{"compound": "amorphous InGaZnO4 of low density (4.75 g/cm³)", "system": "Zn atom (bonded to 4 O at 1.88 to 2.34 Å), defect-free, quenched sample 8", "method": "LAK on r2SCAN geometries", "remark": "such values missed their lab check; a learned potential made the glass; the sign means little, as η is near 1", "quadrupole coupling C_Q of ⁶⁷Zn [MHz]": -36.3}